Calculated properties

Compound & System & Functional & Remark & Thermodynamically stable charge state with E$_{F}$ at the valence band maximum of amorphous ZrO$_{2}$ [e] & Stable charge state at the CBM of amorphous ZrO$_{2}$ [e] \\
\hline
oxygen vacancy (V_O) close to the interface between amorphous ZrO$_{2}$ and amorphous Al$_{2}$O$_{3}$ & layer: amorphous Al$_{2}$O$_{3}$, distance from interface 1: 4.1 Å, bonded atoms: 3 Al & TASK & one site in one model; shallow levels aren't counted; a nearby site is lower; a lower state of another sort isn't counted; includes a wider rearrangement of the stack; a lower structure may be missing & 2 & 0.00 \\
extra O atom at an interstitial site near the amorphous ZrO$_{2}$/amorphous SiO$_{2}$ interface & within amorphous ZrO$_{2}$, 0.8 Å off interface 1, attached to 2 O in charge state q = +2, to 3 Zr in charge state q = -2 & TASK & one site in one model; shallow levels aren't counted; the defect moves or rebonds away from this site; its depth differs with its charge & 2 & -2 \\